Calculated properties

monoclinic ordered Cs$_{0.25}$Rb$_{0.25}$K$_{0.5}$I (P2/m, #10), under 4 GPa pressure | HSE06 hybrid DFT | calculated lowest direct band-gap energy E$_{dir}$ 5.218 eV
rhombohedral ordered Cd$_{0.5}$Mg$_{0.5}$Se$_{0.25}$Te$_{0.75}$ (R3m, #160) | HSE06 hybrid DFT | calculated lowest direct band-gap energy E$_{dir}$ 1.924 eV | harmonic average of the effective mass of holes over crystal directions 0.341 m_e
tetragonal Sr$_2$HFCl$_2$ (P$\bar{4}$m2, #115) | HSE12 | calculated lowest direct band-gap energy E$_{dir}$ 5.979 eV | Hill-averaged shear modulus G$_H$ 25.19 GPa | modulus of elasticity (Hill average) 64.00 GPa | elastic stiffness constant C$_{11}$ 84.77 GPa | elastic stiffness constant C$_{12}$ 22.90 GPa | elastic stiffness constant C$_{13}$ 34.81 GPa
monoclinic Na2ZnGeS3Te (Cm) | HSE06 hybrid DFT | calculated lowest direct band-gap energy E$_{dir}$ 1.919 eV | harmonic average of the effective mass of holes over crystal directions 0.879 m_e
orthorhombic BaPb$_2$F$_6$ (Immm, #71) | AM05 | calculated lowest direct band-gap energy E$_{dir}$ 4.930 eV
hexagonal LuHBr$_2$ (P6$_3$/mmc, #194) | r2SCANh | calculated lowest direct band-gap energy E$_{dir}$ 4.782 eV
rhombohedral CsRhTe$_2$ (R$\bar{3}$m, #166) | GGA-PBEsol | calculated lowest direct band-gap energy E$_{dir}$ 0.530 eV
tetragonal CsLiTe (P4/nmm, #129) | GW (G0W0 from PBE) | calculated lowest direct band-gap energy E$_{dir}$ 3.536 eV
LiCuSc2Se4 (I-42m), +1.8% shear strain between [100] and [001] | r2SCAN0 | calculated lowest direct band-gap energy E$_{dir}$ 3.507 eV
monoclinic AlBN$_2$ (Cm, #8), under 3 GPa pressure | HSE12 | calculated lowest direct band-gap energy E$_{dir}$ 5.221 eV
monoclinic BaK$_2$SnS$_2$Se$_2$ (C2, #5) | HSE06 hybrid DFT | calculated lowest direct band-gap energy E$_{dir}$ 3.047 eV
gamma′-GaSe (R-3m) | GLLB-SC | calculated lowest direct band-gap energy E$_{dir}$ 1.663 eV [experiment: GaSe (phase not stated): smallest direct gap 2.13 eV (single crystal, 10 K, direct, at zone centre, n=1 exciton energy plus binding energy, excitonic reflection spectrum)]